Simulation summary

r2SCAN meta-GGA gives the (001) tetragonal intermetallic Sc2PdCu surface (P4/mmm, tetragonal) (top layer a half-occupied layer of Pd, then Sc) a surface energy of 1.62 J/m².

r2SCAN meta-GGA predicts that the (10-11) surface of Ba2H3Br (P-3m1) (ending in half a plane of H over H and Ba) has a surface energy of 0.35 J/m².

r2SCAN meta-GGA gives the (101) surface of SrCuV2O7 (Pnma) (ending in 2 O over Cu (out of CuV), V (out of CuV), 2 O and 2 O) a surface energy of 0.66 J/m².

r2SCAN meta-GGA gives a (010) slab of orthorhombic Co2As (dicobalt arsenide) (Amm2, orthorhombic) (top layer Co, then As) a surface energy of 1.52 J/m².

r2SCAN meta-GGA predicts that the (001) orthorhombic lithium calcium antimonide LiCaSb surface (Pnma, orthorhombic) (top layer Ca, then Sb) has a surface energy of 0.76 J/m².

r2SCAN meta-GGA predicts that the (102) chalcopyrite copper gallium diselenide surface (I-42d, tetragonal) (top layer CuGaSe2, then CuGaSe2) has a surface energy of 0.48 J/m².

r2SCAN meta-GGA predicts that the (10-10) hexagonal scandium silver germanide ScAgGe surface (P-62m, hexagonal) (top layer a half-occupied layer of ScAgGe, then Ag) has a surface energy of 1.47 J/m².

r2SCAN meta-GGA predicts that the (110) surface of CsCl-type LaAg (Pm-3m) (ending in LaAg over LaAg) has a surface energy of 0.81 J/m².